First-principles data

Hg5Se2Te3 (space group C2), +3% biaxial strain in the (001) plane
functional: GGA-PBE
maximum first-shell bond length around mercury: 2.915 Å
out-of-plane strain normal to (001): -3.486 %